KMg3(CO3)4 in R32 by r2SCAN => magnetization M 0.05 Bohr magnetons per atom
Ru3Pt5 in P4/mmm by r2SCAN => density of states at the Fermi level with spin-orbit coupling 1.21 per eV per atom, E_coh with spin-orbit coupling 5.48 eV atom⁻¹
ScNb3(PO4)6 in R3 by r2SCAN => C11 149 GPa, C12 42.3 GPa, C13 50.0 GPa, C33 64.9 GPa, C44 51.6 GPa, C14 -12.0 GPa
ScHf2Zn in I4/mmm by r2SCAN => V/N 20.4 Å³/atom